{"compound": "germanium dangling bond with two Si back-bonds and one Ge back-bond near the SiO2/Si0.5Ge0.5(001) interface, Si0.5Ge0.5 relaxed", "system": "0.5 Å into the Si0.5Ge0.5 from interface 2, total charge 0, reaction: Ge-H → bare Ge + H on a nearby anion", "method": "r2SCAN + harmonic transition-state theory", "remark": "one path at one site in one model; only H's modes are counted, with one too many at the saddle; no tunnelling; the same calculation in HSE06 missed its lab check", "forward-rate isotope ratio, H over D, at T = 125 °C": 1.3, "forward-rate isotope ratio, H over D, at T = 400 °C": 1.2}